First-principles data

At the PBE level, neutral Cu_S in copper cobalt sulfide (space group I4_1/amd, tetragonal) (vs. pure elements, 28 atoms/cell) shows a formation energy of 1.91 eV.
At the HSEsol level, the (11-20) surface of AlB2P3 (space group P3m1) (3.4 Å film) shows a calculated smallest direct gap of 2.269 eV.
According to PBE, the Cd5 S3 Se2(11-20) surface (space group R3m, rhombohedral) (film thickness 4.3 Å) has an electron affinity of 3.89 eV.
According to PBE, C2 Ge1 N8 Si1 Sn2 (space group Pm, monoclinic) has a calculated band gap of 0.94 eV.
At the PBEsol level, Mg3 S1 Se2 (space group I-4m2, tetragonal) shows a formation energy of -1.28 eV per atom.
At the rSCAN level, Ge1 Na2 S3 (space group Cmc2_1, orthorhombic) shows a hole mass (harmonic mean over directions) of 1.344 m_e.
At the PBEsol level, Al1 C1 In1 Te1 (space group R3m, rhombohedral) shows a density of states within about 0.2 eV of the Fermi level of 0.269 states/eV per atom and a mean Fermi velocity of 7.440 10⁵ m/s.
According to HSE06@PBE, the cubic indium phosphide(110) surface (space group F-43m, cubic) (film thickness 8.3 Å) has a calculated band gap of 1.93 eV. As measured, bulk InP (cubic, F-43m) has a band gap of 1.34 eV (293 K).
At the PBE+D3 level, C1 N7 Si6 (space group Pm, monoclinic) (large pair separation) (remark: doubtful: it includes the strain energy of another functional's geometry) shows an interaction energy of the pair (negative for attraction) of -0.057 eV.
According to HSE06@PBE, the Al1 Ga1 N2(100) surface (space group Pca2_1, orthorhombic) (film thickness 13.7 Å) has a calculated band gap of 3.36 eV.
According to r²SCAN, a neutral Se-on-S antisite in MgCdSSe (space group P3m1) (36-atom cell, from the pure elements) has a formation energy of 0.26 eV.
According to PBE+D3(BJ), neutral Al_Ga (site 3 of 3) in Al1 Ga3 O6 (space group R3, rhombohedral) (vs. pure elements, 40 atoms/cell) (remark: doubtful: it includes the strain energy of another functional's geometry) has a formation energy of -2.83 eV.